{"formula": "uncharged 180° domain wall in the NbOI₂-prototype TiOCl₂ monolayer", "case": "started between two chains, two walls per 4 cells", "xc": "r2SCAN+rVV10", "remark": "not checked against measurements; the wall may be at a saddle, and functionals differ widely", "domain wall formation energy (< 0 when stripe domains are lower in energy) [meV/Å]": -0.43, "width of the domain wall from the steepest gradient between rows [Å]": 3.5, "maximum polar displacement within a domain as a fraction of the single-domain value": 1}